{"formula": "cubic CSiTl2Y6", "sg": "Fm-3m", "xc": "GGA-PBEsol", "E_form [eV atom⁻¹]": -0.44}
{"formula": "monoclinic CdMgO4Zn2", "sg": "Pm", "xc": "SevenNet-l3i5+D3(BJ) (machine-learned potential)", "E_form [eV atom⁻¹]": -1.63}